Q: What does GGA-PBEsol give for CrHf7N4 (Pm)?
A: The mass density is 13.15 g/cc, the decomposition energy (negative if stable) is 146 meV/atom and the DOS at the Fermi level is 0.49 per eV per atom.

Task: estimate the r2SCAN meta-GGA result for Co3NiIr5Pt (Pm).
Answer: mass density 17.49 g/cc, decomposition energy (negative if stable) 68 meV/atom, E_coh 6.00 eV atom⁻¹ and DOS at the Fermi level 0.81 per eV per atom

Q: What does r2SCAN+rVV10 give for GaC3N5 (P21/c)?
A: The mass density is 3.33 g/cc, the decomposition energy (negative if stable) is 100 meV/atom and the E_coh is 5.65 eV atom⁻¹.

Q: What does r2SCAN+rVV10 give for VCr2CoAs3 (C2/m)?
A: The mass density is 6.85 g/cc, the decomposition energy (negative if stable) is 105 meV/atom, the E_coh is 4.13 eV atom⁻¹ and the DOS at the Fermi level is 0.42 per eV per atom.

Q: What does r2SCAN meta-GGA give for PtAu2O5 (P21/m)?
A: The mass density is 9.67 g/cc, the decomposition energy (negative if stable) is 53 meV/atom, the E_coh is 3.61 eV atom⁻¹ and the DOS at the Fermi level is 0.33 per eV per atom.

Task: estimate the r2SCAN meta-GGA result for Sc2W (I4/mcm).
Answer: mass density 7.04 g/cc, decomposition energy (negative if stable) 289 meV/atom, E_coh 5.05 eV atom⁻¹ and DOS at the Fermi level 1.13 per eV per atom

Q: What does r2SCAN meta-GGA give for HfZr2C (Cm) (ISPIN = 1)?
A: The mass density is 8.36 g/cc, the E_coh is 6.88 eV atom⁻¹ and the DOS at the Fermi level is 0.453 per eV per atom.

Task: estimate the r2SCAN+rVV10 result for BaTeO2(SO4) (P21).
Answer: mass density 4.86 g/cc, decomposition energy (negative if stable) 43 meV/atom and E_coh 4.77 eV atom⁻¹

Q: What does r2SCAN meta-GGA give for InGeSi (P-3)?
A: The mass density is 5.06 g/cc, the E_coh is 3.61 eV atom⁻¹ and the DOS at the Fermi level is 0.27 per eV per atom.

Q: What does r2SCAN meta-GGA give for ZrTa2Zn (Pmma)?
A: The mass density is 11.83 g/cc, the decomposition energy (negative if stable) is 12 meV/atom, the E_coh is 5.92 eV atom⁻¹ and the DOS at the Fermi level is 0.74 per eV per atom.

Task: estimate the GGA-PBEsol result for Ti3MnZn2N (Fd-3m).
Answer: mass density 6.37 g/cc, decomposition energy (negative if stable) 110 meV/atom and DOS at the Fermi level 0.70 per eV per atom

Task: estimate the r2SCAN+rVV10 result for FeSc2RuTe6 (Pm).
Answer: mass density 6.54 g/cc, decomposition energy (negative if stable) 62 meV/atom, E_coh 4.31 eV atom⁻¹ and DOS at the Fermi level 0.10 per eV per atom

Q: What does r2SCAN meta-GGA give for CuAuGe (F-43m)?
A: The mass density is 10.39 g/cc, the decomposition energy (negative if stable) is 176 meV/atom, the E_coh is 3.59 eV atom⁻¹ and the DOS at the Fermi level is 0.38 per eV per atom.

Q: What does r2SCAN meta-GGA give for Li2NiSc2O5 (R3m)?
A: The mass density is 4.03 g/cc, the decomposition energy (negative if stable) is 79 meV/atom and the E_coh is 5.76 eV atom⁻¹.

Q: What does r2SCAN+rVV10 give for ScHfMnCo3 (R3m)?
A: The mass density is 9.06 g/cc, the decomposition energy (negative if stable) is 57 meV/atom, the E_coh is 5.17 eV atom⁻¹ and the DOS at the Fermi level is 0.75 per eV per atom.

In experiments on Ni2Si (Pnma), the density is 7.23 g/cm³ (orthorhombic).
Task: estimate the r2SCAN meta-GGA result for Ni2Si (Pnma).
Answer: mass density 7.56 g/cc, decomposition energy (negative if stable) -44 meV/atom, E_coh 5.19 eV atom⁻¹ and DOS at the Fermi level 0.47 per eV per atom